First-principles data

1. wurtzite ZnO (P63mc), Li on Zn's site next to a vacancy of O, charge +1, atom: Li with 3 O at 1.87 to 1.88 Å, part of the defect: r2SCAN ΔSCF (remark: such values missed their lab check, which had only other elements) Li 1s core-level shift with respect to Li_Zn in the -1 charge state 1.26 eV, Li 1s BE shift due to initial-state effects, relative to the Li-on-Zn defect at q = -1 1.25 eV, core-hole screening contribution to the Li 1s binding-energy shift with respect to substitutional Li_Zn with charge -1 0.01 eV
2. α-quartz SiO2 (P3221), B on Si's site next to interstitial Li, charge 0, atom: Li with 4 O at 1.87 to 2.05 Å and 1 B at 2.42 Å, part of the defect: PBEsol ΔSCF on r2SCAN geometries (remark: such values missed their lab check, which had only other elements) Li 1s binding energy minus that of interstitial lithium in charge state +1 -1.48 eV